At the r2SCAN level, Rb2SBr4I2 (C2/m) shows a lowest zone-centre optic mode frequency (negative when imaginary) of 12.16 cm⁻¹, an average high-frequency dielectric constant of 5.164 and a directionally averaged long-wavelength refractive index of 2.272.